Computed values

r2SCAN+rVV10 and r2SCAN predicts that defect chalcopyrite CdGa$_2$Se$_4$ (No. 82) has a longitudinal e$_{max}$ of 0.21 C m⁻², a maximum longitudinal piezoelectric strain coefficient of 3.5 pC/N, a maximum shear piezoelectric charge constant of 7.3 pC/N, a hydrostatic piezoelectric strain coefficient (magnitude) of 0.0 pC/N, a longitudinal g$_{max}$ of 39.3 mV m/N and a largest electromechanical coupling k_t² of 0.6 %.
r2SCAN gives C40 CrSi$_2$ (No. 180) a longitudinal e$_{max}$ of 0.00 C m⁻², a maximum longitudinal piezoelectric strain coefficient of 0.0 pC/N, a maximum shear piezoelectric charge constant of 1.6 pC/N, a hydrostatic piezoelectric strain coefficient (magnitude) of 0.0 pC/N, a longitudinal g$_{max}$ of 0.0 mV m/N and a largest electromechanical coupling k_t² of 0.0 %.
r2SCAN gives AgAlSeS (No. 9) a longitudinal e$_{max}$ of 0.30 C m⁻², a maximum longitudinal piezoelectric strain coefficient of 6.3 pC/N, a maximum shear piezoelectric charge constant of 14.3 pC/N, a hydrostatic piezoelectric strain coefficient (magnitude) of 0.6 pC/N, a longitudinal g$_{max}$ of 83.0 mV m/N and a largest electromechanical coupling k_t² of 1.2 %.
r2SCAN gives GePN$_3$ (No. 4) a longitudinal e$_{max}$ of 0.44 C m⁻², a maximum longitudinal piezoelectric strain coefficient of 3.1 pC/N, a maximum shear piezoelectric charge constant of 7.0 pC/N, a hydrostatic piezoelectric strain coefficient (magnitude) of 0.3 pC/N, a longitudinal g$_{max}$ of 38.8 mV m/N and a largest electromechanical coupling k_t² of 1.0 %.
r2SCAN gives BiZn2SbO6 (R3) a longitudinal e$_{max}$ of 2.16 C m⁻², a maximum longitudinal piezoelectric strain coefficient of 26.2 pC/N, a maximum shear piezoelectric charge constant of 22.4 pC/N, a hydrostatic piezoelectric strain coefficient (magnitude) of 18.8 pC/N, a longitudinal g$_{max}$ of 50.2 mV m/N and a largest electromechanical coupling k_t² of 8.7 %.
r2SCAN predicts that VCoGe (F-43m) has a longitudinal e$_{max}$ of 1.92 C m⁻², a maximum longitudinal piezoelectric strain coefficient of 9.3 pC/N, a maximum shear piezoelectric charge constant of 16.2 pC/N, a hydrostatic piezoelectric strain coefficient (magnitude) of 0.0 pC/N, a longitudinal g$_{max}$ of 24.5 mV m/N and a largest electromechanical coupling k_t² of 3.0 %.
r2SCAN predicts that Y$_2$MgS$_4$ (No. 36) has a longitudinal e$_{max}$ of 0.18 C m⁻², a maximum longitudinal piezoelectric strain coefficient of 1.3 pC/N, a maximum shear piezoelectric charge constant of 3.1 pC/N, a hydrostatic piezoelectric strain coefficient (magnitude) of 2.0 pC/N, a longitudinal g$_{max}$ of 8.6 mV m/N and a largest electromechanical coupling k_t² of 0.2 %.
r2SCAN+U and HSE06 gives TiVO4 (Pmn21) a longitudinal e$_{max}$ of 0.82 C m⁻², a maximum longitudinal piezoelectric strain coefficient of 7.7 pC/N, a maximum shear piezoelectric charge constant of 18.8 pC/N, a hydrostatic piezoelectric strain coefficient (magnitude) of 1.7 pC/N, a longitudinal g$_{max}$ of 32.8 mV m/N and a largest electromechanical coupling k_t² of 1.3 %.
r2SCAN predicts that La$_2$AgGaS$_5$ (No. 36) has a longitudinal e$_{max}$ of 0.36 C m⁻², a maximum longitudinal piezoelectric strain coefficient of 7.3 pC/N, a maximum shear piezoelectric charge constant of 13.0 pC/N, a hydrostatic piezoelectric strain coefficient (magnitude) of 3.2 pC/N, a longitudinal g$_{max}$ of 42.9 mV m/N and a largest electromechanical coupling k_t² of 0.9 %.
r2SCAN gives weberite-type Dy$_3$TaO$_7$ (No. 20) a longitudinal e$_{max}$ of 0.14 C m⁻², a maximum longitudinal piezoelectric strain coefficient of 0.8 pC/N, a maximum shear piezoelectric charge constant of 3.4 pC/N, a hydrostatic piezoelectric strain coefficient (magnitude) of 0.0 pC/N, a longitudinal g$_{max}$ of 4.2 mV m/N and a largest electromechanical coupling k_t² of 0.0 %.
r2SCAN predicts that K$_3$SbO$_3$ (No. 198) has a longitudinal e$_{max}$ of 0.08 C m⁻², a maximum longitudinal piezoelectric strain coefficient of 3.3 pC/N, a maximum shear piezoelectric charge constant of 5.7 pC/N, a hydrostatic piezoelectric strain coefficient (magnitude) of 0.0 pC/N, a longitudinal g$_{max}$ of 52.7 mV m/N and a largest electromechanical coupling k_t² of 0.3 %.
r2SCAN+U and HSE06 predicts that MnGeTeO$_6$ (No. 149) has a longitudinal e$_{max}$ of 0.02 C m⁻², a maximum longitudinal piezoelectric strain coefficient of 0.1 pC/N, a maximum shear piezoelectric charge constant of 1.5 pC/N, a hydrostatic piezoelectric strain coefficient (magnitude) of 0.0 pC/N, a longitudinal g$_{max}$ of 1.4 mV m/N and a largest electromechanical coupling k_t² of 0.0 %.
r2SCAN+U and HSE06 predicts that TaNbV2O6 (R3) has a longitudinal e$_{max}$ of 0.63 C m⁻², a maximum longitudinal piezoelectric strain coefficient of 3.1 pC/N, a maximum shear piezoelectric charge constant of 6.0 pC/N, a hydrostatic piezoelectric strain coefficient (magnitude) of 1.4 pC/N, a longitudinal g$_{max}$ of 18.4 mV m/N and a largest electromechanical coupling k_t² of 0.7 %.
r2SCAN+U and HSE06 gives ZnMnO$_2$ (No. 122) a longitudinal e$_{max}$ of 0.85 C m⁻², a maximum longitudinal piezoelectric strain coefficient of 8.4 pC/N, a maximum shear piezoelectric charge constant of 16.2 pC/N, a hydrostatic piezoelectric strain coefficient (magnitude) of 0.0 pC/N, a longitudinal g$_{max}$ of 98.5 mV m/N and a largest electromechanical coupling k_t² of 4.6 %.
r2SCAN+rVV10 and r2SCAN predicts that alpha-PtO$_2$ (No. 186) has a longitudinal e$_{max}$ of 0.09 C m⁻², a maximum longitudinal piezoelectric strain coefficient of 1.9 pC/N, a maximum shear piezoelectric charge constant of 5.1 pC/N, a hydrostatic piezoelectric strain coefficient (magnitude) of 0.6 pC/N, a longitudinal g$_{max}$ of 25.7 mV m/N and a largest electromechanical coupling k_t² of 0.1 %.
r2SCAN and HSE06 predicts that SrRhTeO$_6$ (No. 149) has a longitudinal e$_{max}$ of 0.18 C m⁻², a maximum longitudinal piezoelectric strain coefficient of 2.0 pC/N, a maximum shear piezoelectric charge constant of 4.4 pC/N, a hydrostatic piezoelectric strain coefficient (magnitude) of 0.0 pC/N, a longitudinal g$_{max}$ of 19.9 mV m/N and a largest electromechanical coupling k_t² of 0.1 %.